Simulation summary

4H-silicon carbide, pair made of a Ge dopant on a Si site and a Mg dopant on a Si site (Ge_Si–Mg_Si), on the hexagonal site of Si and the quasi-cubic site of Si, net spin 3 μB at charge +1 and 2 μB at charge 0 by r²SCAN (remark: the pair isn't bound at some charges; such energies were too low in their lab check) → vertical optical emission energy, conduction band to defect, charge +1 before capture 2.38 eV, vertical excitation energy from the VBM to the defect level, initial charge state +1 0.23 eV
aluminum nitride (AlN), interstitial Al (Al_i), net spin 1 μB at charge +2 and 0 μB at charge +1 by DD-r2SCAN (remark: one charge is never the lowest (negative U); such values missed their lab check) → vertical optical emission energy, conduction band to defect, charge +2 before capture 1.20 eV, vertical defect-to-conduction-band transition energy, initial charge +1 3.87 eV, vertical optical emission energy, defect to valence band, charge +1 before capture 2.78 eV, vertical excitation energy from the VBM to the defect level, initial charge state +2 5.45 eV